{"formula": "CoCl2", "case": "sheet, +1.5% uniaxial strain along a shortest lattice vector, other dimensions held", "xc": "HSE03", "net magnetic moment μ [Bohr magnetons per atom]": 1.00}
{"formula": "tetragonal ordered CaTi0.5Zr0.5O3", "sg": "P4/mcc, tetragonal", "xc": "r2SCAN", "remark": "doubtful: it includes the strain energy of another functional's geometry", "formation energy per atom [eV atom⁻¹]": -3.46}
{"formula": "cubic RbGeBr3", "sg": "Pm-3m", "xc": "PET-OMat-S (machine-learned potential)", "G_VRH [GPa]": 10.86, "E_VRH [GPa]": 28.18, "elastic tensor component C11 [GPa]": 48.89, "elastic tensor component C12 [GPa]": 10.42, "elastic tensor component C44 [GPa]": 7.26, "ν_VRH": 0.298}
{"formula": "rock-salt HfN", "sg": "Fm-3m", "case": "on the lattice of ScN", "experimental value": "unstrained HfN (fcc, Fm-3m): Young's modulus = 530 GPa; unstrained HfN (rock salt, Fm-3m): shear modulus = 174 GPa, C11 = 679 GPa, C12 = 119 GPa", "xc": "LDA", "electronic DOS in a window of about ±0.2 eV centered on the Fermi energy [states/eV per atom]": 0.278, "mean carrier speed at the Fermi energy [10⁵ m/s]": 11.77, "G_VRH [GPa]": 187.6, "E_VRH [GPa]": 474.8, "elastic tensor component C11 [GPa]": 756.2, "elastic tensor component C12 [GPa]": 128.1}